Within HSE06 hybrid DFT, Mg4VO5 (space group I4/m, #87) is found to have a phonon mean-free-path at a normalised accumulated thermal conductivity of 0.5 at 300 K (Peierls–Boltzmann equation, HSE06) of 81.8 nm and a relative weight of the four-phonon channel in the scattering of phonons that carry heat, from HSE06-based Boltzmann transport at 300 K of 6.2 %.
La3MoO6 (space group R-3, #148) was studied in HSE06 hybrid DFT, where its phonon mean-free-path at a normalised accumulated thermal conductivity of 0.5 at 300 K (Peierls–Boltzmann equation, HSE06) equals 96.1 nm and its relative weight of the four-phonon channel in the scattering of phonons that carry heat, from HSE06-based Boltzmann transport at 300 K equals 3.1 %.
Within HSE06 hybrid DFT, BaGe4O9 (space group P321) is found to have a phonon mean-free-path at a normalised accumulated thermal conductivity of 0.5 at 300 K (Peierls–Boltzmann equation, HSE06) of 14.8 nm and a relative weight of the four-phonon channel in the scattering of phonons that carry heat, from HSE06-based Boltzmann transport at 300 K of 10.1 %.
Within HSE06 hybrid DFT, MgHg4Te5 (space group I-4m2) is found to have a phonon mean-free-path at a normalised accumulated thermal conductivity of 0.5 at 300 K (Peierls–Boltzmann equation, HSE06) of 47.5 nm and a relative weight of the four-phonon channel in the scattering of phonons that carry heat, from HSE06-based Boltzmann transport at 300 K of 37.4 %.
Within HSE06 hybrid DFT, CsNiCrF6 (space group Imma, #74) is found to have a phonon mean-free-path at a normalised accumulated thermal conductivity of 0.5 at 300 K (Peierls–Boltzmann equation, HSE06) of 2.0 nm and a relative weight of the four-phonon channel in the scattering of phonons that carry heat, from HSE06-based Boltzmann transport at 300 K of 21.1 %.
Within HSE06 hybrid DFT, Ca5Al6O14 (space group Cmc2_1, #36) is found to have a phonon mean-free-path at a normalised accumulated thermal conductivity of 0.5 at 300 K (Peierls–Boltzmann equation, HSE06) of 24.1 nm and a relative weight of the four-phonon channel in the scattering of phonons that carry heat, from HSE06-based Boltzmann transport at 300 K of 14.5 %.
Ca2Ru3O8 (space group C2/m, #12) was studied in HSE06 hybrid DFT, where its phonon mean-free-path at a normalised accumulated thermal conductivity of 0.5 at 300 K (Peierls–Boltzmann equation, HSE06) equals 42.6 nm, its relative weight of the four-phonon channel in the scattering of phonons that carry heat, from HSE06-based Boltzmann transport at 300 K equals 2.9 % and its κL enhancement of the isotopically pure crystal over natural abundance at 300 K in HSE06 equals 1.86 %.
KPt4O8 (space group C2/m, #12) was studied in HSE06 hybrid DFT, where its phonon mean-free-path at a normalised accumulated thermal conductivity of 0.5 at 300 K (Peierls–Boltzmann equation, HSE06) equals 48.7 nm, its relative weight of the four-phonon channel in the scattering of phonons that carry heat, from HSE06-based Boltzmann transport at 300 K equals 16.9 % and its κL enhancement of the isotopically pure crystal over natural abundance at 300 K in HSE06 equals 1.35 %.
Within HSE06 hybrid DFT, Gd3AlO (space group Pm-3m, #221) is found to have a phonon mean-free-path at a normalised accumulated thermal conductivity of 0.5 at 300 K (Peierls–Boltzmann equation, HSE06) of 26.6 nm and a relative weight of the four-phonon channel in the scattering of phonons that carry heat, from HSE06-based Boltzmann transport at 300 K of 10.9 %.
Within HSE06 hybrid DFT, Lu2GeTe (space group R-3m, #166) is found to have a phonon mean-free-path at a normalised accumulated thermal conductivity of 0.5 at 300 K (Peierls–Boltzmann equation, HSE06) of 35.7 nm and a relative weight of the four-phonon channel in the scattering of phonons that carry heat, from HSE06-based Boltzmann transport at 300 K of 14.0 %.
Within HSE06 hybrid DFT, NaCa3RuO6 (space group R-3c, #167) is found to have a phonon mean-free-path at a normalised accumulated thermal conductivity of 0.5 at 300 K (Peierls–Boltzmann equation, HSE06) of 21.4 nm and a relative weight of the four-phonon channel in the scattering of phonons that carry heat, from HSE06-based Boltzmann transport at 300 K of 7.6 %.
Ca11Fe2N10 (space group Cm, #8) was studied in HSE06 hybrid DFT, where its phonon mean-free-path at a normalised accumulated thermal conductivity of 0.5 at 300 K (Peierls–Boltzmann equation, HSE06) equals 15.9 nm and its relative weight of the four-phonon channel in the scattering of phonons that carry heat, from HSE06-based Boltzmann transport at 300 K equals 6.3 %.
Within HSE06 hybrid DFT, MgV3O7 (space group Pnma, #62) is found to have a phonon mean-free-path at a normalised accumulated thermal conductivity of 0.5 at 300 K (Peierls–Boltzmann equation, HSE06) of 8.2 nm and a relative weight of the four-phonon channel in the scattering of phonons that carry heat, from HSE06-based Boltzmann transport at 300 K of 17.7 %.
Within HSE06 hybrid DFT, Gd2MoO6 (space group C2/c, #15) is found to have a phonon mean-free-path at a normalised accumulated thermal conductivity of 0.5 at 300 K (Peierls–Boltzmann equation, HSE06) of 20.0 nm and a relative weight of the four-phonon channel in the scattering of phonons that carry heat, from HSE06-based Boltzmann transport at 300 K of 5.9 %.
GdInO3 (space group P63cm) was studied in HSE06 hybrid DFT, where its phonon mean-free-path at a normalised accumulated thermal conductivity of 0.5 at 300 K (Peierls–Boltzmann equation, HSE06) equals 122.5 nm and its relative weight of the four-phonon channel in the scattering of phonons that carry heat, from HSE06-based Boltzmann transport at 300 K equals 3.6 %.
Within HSE06 hybrid DFT, BiNiO(AsO4) (space group P-1, #2) is found to have a phonon mean-free-path at a normalised accumulated thermal conductivity of 0.5 at 300 K (Peierls–Boltzmann equation, HSE06) of 47.6 nm, a relative weight of the four-phonon channel in the scattering of phonons that carry heat, from HSE06-based Boltzmann transport at 300 K of 5.9 % and a κL enhancement of the isotopically pure crystal over natural abundance at 300 K in HSE06 of 0.17 %.
Within HSE06 hybrid DFT, ScMo2O6 (space group P2_1, #4) is found to have a phonon mean-free-path at a normalised accumulated thermal conductivity of 0.5 at 300 K (Peierls–Boltzmann equation, HSE06) of 54.5 nm, a relative weight of the four-phonon channel in the scattering of phonons that carry heat, from HSE06-based Boltzmann transport at 300 K of 4.1 % and a κL enhancement of the isotopically pure crystal over natural abundance at 300 K in HSE06 of 1.07 %.
Cr2O(PO4) (space group C2/c) was studied in HSE06 hybrid DFT, where its phonon mean-free-path at a normalised accumulated thermal conductivity of 0.5 at 300 K (Peierls–Boltzmann equation, HSE06) equals 33.9 nm and its relative weight of the four-phonon channel in the scattering of phonons that carry heat, from HSE06-based Boltzmann transport at 300 K equals 16.9 %.
Within HSE06 hybrid DFT, Ba2NiTeO6 (space group Fm-3m, #225) is found to have a phonon mean-free-path at a normalised accumulated thermal conductivity of 0.5 at 300 K (Peierls–Boltzmann equation, HSE06) of 21.1 nm and a relative weight of the four-phonon channel in the scattering of phonons that carry heat, from HSE06-based Boltzmann transport at 300 K of 11.7 %.
Within HSE06 hybrid DFT, Cu2GeTe2Se (space group Imm2) is found to have a phonon mean-free-path at a normalised accumulated thermal conductivity of 0.5 at 300 K (Peierls–Boltzmann equation, HSE06) of 79.5 nm and a four-phonon contribution to the total scattering rate of heat-carrying phonons at 300 K (HSE06) of 12.7 %.
Within HSE06 hybrid DFT, BaRu2O6 (space group P-31m, #162) is found to have a phonon mean-free-path at a normalised accumulated thermal conductivity of 0.5 at 300 K (Peierls–Boltzmann equation, HSE06) of 17.8 nm and a relative weight of the four-phonon channel in the scattering of phonons that carry heat, from HSE06-based Boltzmann transport at 300 K of 9.0 %.
Within HSE06 hybrid DFT, NaTlNiF6 (space group P-31c, #163) is found to have a phonon mean-free-path at a normalised accumulated thermal conductivity of 0.5 at 300 K (Peierls–Boltzmann equation, HSE06) of 11.7 nm and a relative weight of the four-phonon channel in the scattering of phonons that carry heat, from HSE06-based Boltzmann transport at 300 K of 13.3 %.
Ba2MnTeO6 (space group Fm-3m, #225) was studied in HSE06 hybrid DFT, where its phonon mean-free-path at a normalised accumulated thermal conductivity of 0.5 at 300 K (Peierls–Boltzmann equation, HSE06) equals 17.0 nm and its relative weight of the four-phonon channel in the scattering of phonons that carry heat, from HSE06-based Boltzmann transport at 300 K equals 16.5 %.
Cd2Sn2Sb3P (space group C2, #5) was studied in HSE06 hybrid DFT, where its phonon mean-free-path at a normalised accumulated thermal conductivity of 0.5 at 300 K (Peierls–Boltzmann equation, HSE06) equals 186.6 nm and its relative weight of the four-phonon channel in the scattering of phonons that carry heat, from HSE06-based Boltzmann transport at 300 K equals 13.7 %.